Simulation summary

r²SCAN+rVV10 run on TmIn3 (111)/SrCu2O2 (100) (remark: this method failed a lab check: work of separation) finished: ideal work of separation = 1.27 J/m^2
DFT-r2SCAN run on Zn5Se4S in R3m, no. 160 finished: formation enthalpy = -0.87 eV per atom
r²SCAN+rVV10 with HSE06 band edges run on I41/amd YSi2(001) on P42/nmc HfO2(100), fit 2 (remark: this method failed a lab check: a barrier's change between two metals on one substrate) finished: Schottky barrier to the conduction band = 1.82 eV, Schottky barrier to the valence band = 4.48 eV
r²SCAN+rVV10 with HSE06 band edges run on orthorhombic BaTiO3 (100) on a CaZn2P2 (0001) substrate finished: valence band offset (BaTiO3 relative to CaZn2P2) = -3.33 eV, conduction band offset (BaTiO3 relative to CaZn2P2) = -1.31 eV
r²SCAN+rVV10 run on P4/mmm MnPt(101) on Pmc21 AlInN2(010) [wurtzite (10-10)] finished: minimum distance across the interface d_min = 2.00 Å, interfacial dipole shift = 0.577 eV
r²SCAN+rVV10 run on Ti (0001)/monoclinic HfZrO4 (001) [ferroelectric hafnia (100)], lattice match 3 finished: minimum distance across the interface d_min = 1.98 Å, interfacial dipole shift = 0.617 eV
r²SCAN with HSE06 band edges run on Yb on Cd2SeTe(001) (remark: this method failed a lab check: a barrier's change between two contacts on one III–V crystal; this method failed a lab check: a barrier's change between two nitrides or other such compounds on Si or Ge) finished: Schottky barrier to the conduction band = -0.447 eV, Schottky barrier to the valence band = 1.54 eV
r²SCAN+rVV10 run on TaO2 (100)/Nb2AlC (0001) finished: ideal work of separation = 3.01 J/m^2, minimum distance across the interface d_min = 2.07 Å, V_CPD = -0.0853 eV
r²SCAN+rVV10 run on YI3 (0001)/Cu2CdSiS4 (010) finished: ideal work of separation = 0.222 J/m^2, minimum distance across the interface d_min = 3.65 Å, interfacial dipole shift = -0.0973 eV
r²SCAN+rVV10 with HSE06 band edges run on I4/mcm Ba3SiO5(001) on C2221 Y3TaO7(010), fit 2 finished: valence band offset (Ba3SiO5 relative to Y3TaO7) = 1.09 eV, conduction band offset (Ba3SiO5 relative to Y3TaO7) = 0.959 eV
r²SCAN+rVV10 run on AlInAs2 (100) [zincblende (110)]/CuGaS2 (101), lattice match 3 finished: ideal work of separation = 0.906 J/m^2, minimum distance across the interface d_min = 2.29 Å, interfacial dipole shift = -0.0524 eV
r²SCAN+rVV10 run on Fm-3m LiBr(100) on Fd-3m Si(100) finished: ideal work of separation = 0.406 J/m^2, minimum distance across the interface d_min = 2.90 Å, interfacial dipole shift = -0.170 eV
r²SCAN+rVV10 run on NiAl(110) on Sn-ended Ti2SnC(0001) (211 MAX structure) finished: ideal work of separation = 2.00 J/m^2, W_ad (capped at 2γ_metal) = 2.00 J/m^2, contact angle (CA) = 89.9 °, interlayer distance at the interface = 2.43 Å
r²SCAN+rVV10 with HSE06 band edges run on Dy2O2Te (103) on a Ge (110) substrate (remark: 4f levels left out) finished: valence band offset (Dy2O2Te relative to Ge) = -1.24 eV, conduction band offset (Dy2O2Te relative to Ge) = -0.244 eV
r²SCAN+rVV10 with HSE06 band edges run on Pm-3m TiRu(110) on Fd-3m Bi2Sn2O7(110) (remark: this method failed a lab check: a barrier's change between two metals on one substrate) finished: Schottky barrier to the conduction band = 0.646 eV, Schottky barrier to the valence band = 2.86 eV
r²SCAN+rVV10 with HSE06 band edges run on 2D heterostructure WSi2N4/Bi2Se3 finished: conduction band offset (WSi2N4 relative to Bi2Se3) = 2.44 eV
DFT-r2SCAN run on Cr2Mn3Ga in P-3m1, no. 164 finished: volumetric mass density = 6.53 g cm⁻³, formation energy ΔE_cp relative to the most competing phases = 27 meV per atom, atomization energy per atom = 3.34 eV per atom, DOS at the Fermi level = 0.60 per eV per atom
r²SCAN+rVV10 with HSE06 band edges run on Pm-3m LaZn(100) on Fm-3m NaH(100), fit 2 (remark: this method failed a lab check: a barrier's change between two metals on one substrate) finished: Schottky barrier to the conduction band = 1.38 eV, Schottky barrier to the valence band = 3.52 eV
r²SCAN+rVV10 with HSE06 band edges run on Mo0.25W0.75Te2 on SnSe2 (remark: unreliable, as it has next to no gap) finished: conduction band offset (Mo0.25W0.75Te2 relative to SnSe2) = 1.08 eV
DFT-r2SCAN run on CuSc2Se4 in Fd-3m, no. 227 finished: modulus of elasticity in shear = 23 GPa, Young's modulus of elasticity = 61 GPa
r²SCAN+rVV10 with HSE06 band edges run on hexagonal GaN (0001)B on a rhombohedral MoS2 (0001) substrate, lattice match 2 finished: valence band offset (GaN relative to MoS2) = 0.312 eV, conduction band offset (GaN relative to MoS2) = 2.10 eV
r²SCAN+rVV10 run on Pnma LaLuO3(100) on Pnma LaYO3(100) finished: ideal work of separation = 2.72 J/m^2, minimum distance across the interface d_min = 2.18 Å, interfacial dipole shift = 0.00340 eV
r²SCAN+rVV10 with HSE06 band edges run on trigonal SiO2 (10-10) on a ScPO4 (110) substrate finished: valence band offset (SiO2 relative to ScPO4) = 0.511 eV, conduction band offset (SiO2 relative to ScPO4) = 1.67 eV
r²SCAN+rVV10 run on PbSe (100)/YCuO2 (11-22) finished: ideal work of separation = 1.24 J/m^2, minimum distance across the interface d_min = 2.22 Å, interfacial dipole shift = -0.0993 eV